Calculations on a free-standing (011) film of 6 cation layers cut from polar orthorhombic (Pca21) HfO2 (polar axis c, with 1 × (OH⁻ added on the positive face and H⁺ added on the negative face) per 37 Å² cell) with one-shot HSE06 on r²SCAN+rVV10 orbitals and geometries (remark: not checked against measurements) yield a surface energy (mean of both faces, relative to the crystal and free H2O at 0 K) of 1.14 J/m², an energy relative to the bulk monoclinic (P21/c) phase and free H2O at 0 K of 511.1 meV per cation, an energy of the crystal that it was cut from relative to the bulk monoclinic (P21/c) phase of 71.9 meV per cation and an energy change from the bare film (per pair of charges put on the faces, taking up H2O, negative if favorable) of -3.084 eV.